DFT results

a regular Ge-Ge bond with added NH near the interface of nitrided GeO2 on Ge(001), 1.1 Å into the Ge from interface 2 / HISS (remark: one site in one model; one charge is only metastable; a lower structure may be missing; the defect moves or rebonds away from this site; a nearby site is lower; a lower state of another sort isn't counted; the same calculation in HSE06 missed its lab check) / transition level above valence band of Ge (+1/0) -1.13 eV